Simulation summary

When tetragonal WPtAg in P4/nmm, tetragonal is calculated with vdW-DF3-opt1, the volume per atom is 15.9 Å^3/atom.
We ran optB88-vdW on tetragonal AlAg2 in I4/mmm, tetragonal and found that its volume per atom is 16.8 Å^3/atom.
When trigonal B3N2As in P3m1, trigonal (P = 6 GPa) is calculated with DFT-PBEsol, the volume per atom is 7.9 Å^3/atom.
When cubic TaZrMn4 in F-43m, cubic is calculated with DFT-r2SCAN (remark: doubtful), the volume per atom is 14.2 Å^3/atom.